{"compound": "H2Se on unpassivated, bare Cu(111)", "system": "associative (non-dissociative) adsorption at 1.14 nm⁻²", "method": "vdW-DF2", "shortest interfacial Se-Cu bond, adsorbate Se to substrate Cu [Å]": 2.84}